Computed values

- gaseous Mo(OH), name: hydroxomolybdenum: G0W0@ωB97X-D3(BJ)//ωB97X-D3(BJ) (remark: not checked against measurements) EB of occupied level 7 (numbered from the HOMO, degenerate levels grouped) 11.8 eV, EB of occupied level 8 (numbered from the HOMO, degenerate levels grouped) 15.6 eV, EB of occupied level 9 (numbered from the HOMO, degenerate levels grouped) 29.2 eV
- gaseous BMeF, name: fluoro(methyl)boron: G0W0@ωB97X-D3(BJ)//ωB97X-D3(BJ) (remark: not checked against measurements) EB of occupied level 7 (numbered from the HOMO, degenerate levels grouped) 17.1 eV, EB of occupied level 8 (numbered from the HOMO, degenerate levels grouped) 19.4 eV, EB of occupied level 9 (numbered from the HOMO, degenerate levels grouped) 23.5 eV, EB of occupied level 10 (numbered from the HOMO, degenerate levels grouped) 38.2 eV
- gaseous GeH2(OMe)2, name: dimethoxygermane: G0W0@ωB97X-D3(BJ)//ωB97X-D3(BJ) EB of occupied level 7 (numbered from the HOMO, degenerate levels grouped) 15.5 eV, EB of occupied level 8 (numbered from the HOMO, degenerate levels grouped) 15.9 eV, EB of occupied level 9 (numbered from the HOMO, degenerate levels grouped) 16.0 eV, EB of occupied level 10 (numbered from the HOMO, degenerate levels grouped) 18.7 eV
- gaseous CrOF, name: fluorooxochromium: G0W0@ωB97X-D3(BJ)//ωB97X-D3(BJ) (remark: not checked against measurements) EB of occupied level 7 (numbered from the HOMO, degenerate levels grouped) 13.4 eV, EB of occupied level 8 (numbered from the HOMO, degenerate levels grouped) 13.4 eV, EB of occupied level 9 (numbered from the HOMO, degenerate levels grouped) 14.7 eV, EB of occupied level 10 (numbered from the HOMO, degenerate levels grouped) 14.9 eV, EB of occupied level 11 (numbered from the HOMO, degenerate levels grouped) 15.5 eV, EB of occupied level 12 (numbered from the HOMO, degenerate levels grouped) 15.9 eV